211 MAX phase Lu<sub>2</sub>SnC / r²SCAN+rVV10 / intraband plasma frequency maximised over crystal directions 5.69 eV / plasma frequency anisotropy (ω<sub>p</sub>,max − ω<sub>p</sub>,min) 4.39 eV